A freestanding 0.8 nm thick membrane with (0001) surface orientation, made of MoP in P-6m2, #187 (thickness 5 atomic layers, two Mo-terminated surfaces, plus an ordered top-side Cl adlayer, areal density 5.5 at./nm²) was studied in r²SCAN, where its relaxed interlayer spacing (layers 1 and 2 from the top) equals 1.453 Å, its relaxed interlayer spacing (layers 2 and 3 from the top) equals 1.639 Å and its relaxed interlayer spacing (layers 3 and 4 from the top) equals 1.667 Å.
A freestanding 0.78 nm thick membrane with (001) surface orientation, made of MoSi2 in I4/mmm, #139 (6 atomic layers, Si termination top and bottom, bulk-truncated d_12(Si–Mo) = 1.29 Å) was studied in r²SCAN, where its relaxed interlayer spacing (layers 1 and 2 from the top) equals 1.203 Å, its relaxed interlayer spacing (layers 2 and 3 from the top) equals 1.297 Å and its relaxed interlayer spacing (layers 3 and 4 from the top) equals 1.253 Å.
Within r²SCAN, a freestanding 3.04 nm thick membrane with (110) surface orientation, made of NiAl in Pm-3m, #221 (15 layers of atoms, upper face decorated with ordered oxygen adatoms at an areal density of 8.6 nm⁻²) is found to have a relaxed interlayer spacing (layers 1 and 2 from the top) of 2.084 Å, a relaxed interlayer spacing (layers 2 and 3 from the top) of 2.015 Å and a relaxed interlayer spacing (layers 3 and 4 from the top) of 2.032 Å.
Within r²SCAN, a free-standing 0.7 nm thick (10-10) film of Ru in P63/mmc (6 atomic layers, both faces Ru-terminated and cut 0.78 Å above the next layer) (remark: magnetic here, unlike the bulk, perhaps spuriously) is found to have a relaxed interlayer spacing (layers 1 and 2 from the top) of 0.650 Å, a relaxed interlayer spacing (layers 2 and 3 from the top) of 1.592 Å and a relaxed interlayer spacing (layers 3 and 4 from the top) of 0.733 Å.
Within r²SCAN, a free-standing 1.82 nm thick (110) film of WSi2 in I4/mmm (8 atomic layers) is found to have a relaxed interlayer spacing (layers 1 and 2 from the top) of 2.248 Å, a relaxed interlayer spacing (layers 2 and 3 from the top) of 2.276 Å and a relaxed interlayer spacing (layers 3 and 4 from the top) of 2.272 Å.
Within r²SCAN, a freestanding 0.45 nm thick membrane with (110) surface orientation, made of TiN in Fm-3m, #225 (3-atomic-layer-thick film) is found to have a relaxed interlayer spacing (layers 1 and 2 from the top) of 1.406 Å and a relaxed interlayer spacing (layers 2 and 3 from the top) of 1.406 Å.
A freestanding 0.41 nm thick membrane with (111) surface orientation, made of Cu in Fm-3m, #225 (2-atomic-layer-thick film) was studied in r²SCAN, where its relaxed interlayer spacing (layers 1 and 2 from the top) equals 2.057 Å.
Within r²SCAN, a freestanding 0.47 nm thick membrane with (10-10) surface orientation, made of Os in P63/mmc, #194 (4 atomic layers thick, outermost Os layer on each side 0.79 Å from the subsurface layer before relaxation) is found to have a relaxed interlayer spacing (layers 1 and 2 from the top) of 0.582 Å, a relaxed interlayer spacing (layers 2 and 3 from the top) of 1.639 Å and a relaxed interlayer spacing (layers 3 and 4 from the top) of 0.582 Å.
Within r²SCAN, a freestanding 1.89 nm thick membrane with (110) surface orientation, made of RhAl in Pm-3m, #221 (9-atomic-layer-thick film) is found to have a relaxed interlayer spacing (layers 1 and 2 from the top) of 2.109 Å, a relaxed interlayer spacing (layers 2 and 3 from the top) of 2.102 Å and a relaxed interlayer spacing (layers 3 and 4 from the top) of 2.105 Å.
A free-standing 0.67 nm thick (111) film of Ir in Fm-3m (3 atomic layers, with 7.8 F atoms/nm² adsorbed in an ordered layer on the top face) was studied in r²SCAN, where its relaxed interlayer spacing (layers 1 and 2 from the top) equals 2.147 Å and its relaxed interlayer spacing (layers 2 and 3 from the top) equals 2.173 Å.
A freestanding 0.89 nm thick membrane with (110) surface orientation, made of Mo in Im-3m, #229 (4-atomic-layer-thick film) was studied in r²SCAN, where its relaxed interlayer spacing (layers 1 and 2 from the top) equals 2.140 Å, its relaxed interlayer spacing (layers 2 and 3 from the top) equals 2.249 Å and its relaxed interlayer spacing (layers 3 and 4 from the top) equals 2.140 Å.
A free-standing 0.66 nm thick (100) film of CoSi in P213 (12 atomic layers, both faces Co/Si-terminated and cut 0.87 Å above the next Co/Si layer, with 5.2 N atoms/nm² adsorbed in an ordered layer on the top face) was studied in r²SCAN (remark: magnetic here, unlike the bulk, perhaps spuriously), where its relaxed interlayer spacing (layers 1 and 2 from the top, negative as they have swapped) equals -0.106 Å, its relaxed interlayer spacing (layers 2 and 3 from the top) equals 0.751 Å and its relaxed interlayer spacing (layers 3 and 4 from the top) equals 0.200 Å.
A freestanding 0.75 nm thick membrane with (100) surface orientation, made of RuAl in Pm-3m, #221 (thickness 5 atomic layers, two Al-terminated surfaces, plus an ordered top-side N adlayer, areal density 5.6 at./nm²) was studied in r²SCAN (remark: the adsorbed layer is unstable against desorbing as molecules), where its relaxed interlayer spacing (layers 1 and 2 from the top) equals 1.535 Å, its relaxed interlayer spacing (layers 2 and 3 from the top) equals 1.493 Å and its relaxed interlayer spacing (layers 3 and 4 from the top) equals 1.560 Å.
Within r²SCAN, a freestanding 1.79 nm thick membrane with (100) surface orientation, made of NiSi2 in Fm-3m, #225 (13-layer slab, Si-terminated on both sides) is found to have a relaxed interlayer spacing (layers 1 and 2 from the top) of 1.504 Å, a relaxed interlayer spacing (layers 2 and 3 from the top) of 1.249 Å and a relaxed interlayer spacing (layers 3 and 4 from the top) of 1.360 Å.
Within r²SCAN, a freestanding 0.59 nm thick membrane with (001) surface orientation, made of NbAs in I41md, #109 (4 atomic planes, different top and bottom terminations (top: Nb), ordered array of 8.3 Cl adatoms per nm² on the upper surface) is found to have a relaxed interlayer spacing (layers 1 and 2 from the top) of 1.025 Å, a relaxed interlayer spacing (layers 2 and 3 from the top) of 1.951 Å and a relaxed interlayer spacing (layers 3 and 4 from the top) of 1.032 Å.
Within r²SCAN, a free-standing 0.77 nm thick (100) film of NiSi in Pnma (12 atomic layers, both faces Si-terminated and cut 0.87 Å above the next Ni layer) is found to have a relaxed interlayer spacing (layers 1 and 2 from the top) of 0.770 Å, a relaxed interlayer spacing (layers 2 and 3 from the top) of 0.104 Å and a relaxed interlayer spacing (layers 3 and 4 from the top) of 0.767 Å.
A freestanding 2.19 nm thick membrane with (100) surface orientation, made of PtAl in P213, #198 (18 layers of atoms, each face ending in aluminum and platinum, cut 0.92 Å above the Al/Pt layer beneath) was studied in r²SCAN, where its relaxed interlayer spacing (layers 1 and 2 from the top) equals 0.728 Å, its relaxed interlayer spacing (layers 2 and 3 from the top) equals 1.618 Å and its relaxed interlayer spacing (layers 3 and 4 from the top) equals 0.858 Å.
A freestanding 1.2 nm thick membrane with (110) surface orientation, made of CoAl in Pm-3m, #221 (6 layers of atoms, upper face decorated with ordered hydrogen adatoms at an areal density of 8.9 nm⁻²) was studied in GGA-PBEsol, where its relaxed interlayer spacing (layers 1 and 2 from the top) equals 2.019 Å, its relaxed interlayer spacing (layers 2 and 3 from the top) equals 1.993 Å and its relaxed interlayer spacing (layers 3 and 4 from the top) equals 1.998 Å.
Within r²SCAN, a free-standing 1.15 nm thick (111) film of Al in Fm-3m (5 atomic layers, with 7.3 Cl atoms/nm² adsorbed in an ordered layer on the top face) is found to have a relaxed interlayer spacing (layers 1 and 2 from the top) of 2.307 Å, a relaxed interlayer spacing (layers 2 and 3 from the top) of 2.313 Å and a relaxed interlayer spacing (layers 3 and 4 from the top) of 2.303 Å.
Within GGA-PBEsol, a freestanding 0.99 nm thick membrane with (0001) surface orientation, made of Co in P63/mmc, #194 (5-atomic-layer-thick film) is found to have a relaxed interlayer spacing (layers 1 and 2 from the top) of 1.926 Å, a relaxed interlayer spacing (layers 2 and 3 from the top) of 1.994 Å and a relaxed interlayer spacing (layers 3 and 4 from the top) of 1.994 Å.
A free-standing 0.47 nm thick (110) film of Ta in Im-3m (2 atomic layers) was studied in r²SCAN, where its relaxed interlayer spacing (layers 1 and 2 from the top) equals 2.132 Å.
Within r²SCAN, a freestanding 4.02 nm thick membrane with (110) surface orientation, made of IrAl in Pm-3m, #221 (19-atomic-layer-thick film) is found to have a relaxed interlayer spacing (layers 1 and 2 from the top) of 2.145 Å, a relaxed interlayer spacing (layers 2 and 3 from the top) of 2.113 Å and a relaxed interlayer spacing (layers 3 and 4 from the top) of 2.116 Å.
A freestanding 0.79 nm thick membrane with (101) surface orientation, made of Al3Ti in I4/mmm, #139 (D022 structure, 9 atomic layers, both faces Al-terminated and cut 0.87 Å above the next Al layer) was studied in r²SCAN, where its relaxed interlayer spacing (layers 1 and 2 from the top) equals 0.710 Å, its relaxed interlayer spacing (layers 2 and 3 from the top) equals 0.861 Å and its relaxed interlayer spacing (layers 3 and 4 from the top) equals 0.938 Å.
A freestanding 1.14 nm thick membrane with (100) surface orientation, made of Rh in Fm-3m, #225 (6 layers of atoms, upper face decorated with ordered nitrogen adatoms at an areal density of 6.9 nm⁻²) was studied in r²SCAN, where its relaxed interlayer spacing (layers 1 and 2 from the top) equals 2.018 Å, its relaxed interlayer spacing (layers 2 and 3 from the top) equals 1.858 Å and its relaxed interlayer spacing (layers 3 and 4 from the top) equals 1.920 Å.